DFT results

r2SCAN+rVV10 gives the etch step (*C)2(*CH)CH + F2(g) → (*C)(*CH)CHF + *CF (F2 breaking the C-C back bond) on diamond(100)-(2×1) surface whose dimer atoms each carry one H (1.01 nm² cell) (remark: other bonds change too) a length of the new C-F bond in the product (shorter of two) of 1.39 Å and a length of the new C-F bond in the product (longer of two) of 1.42 Å.